Calculated properties

initially bare Ru(10-10), after adsorbing 4.4 Br per nm², 0.92 nm² cell by r²SCAN+rVV10 (remark: from a provisional projection; r2SCAN+rVV10's magnetism here may be an artefact) -> avg. ICOHP (Ru–Ru back bonds, intact), before modification, surface Ru binding 1 added Br -1.64 eV, average back-bond ICOHP to Ru after surface modification (unbroken bonds, surface Ru with 1 added Br) -1.56 eV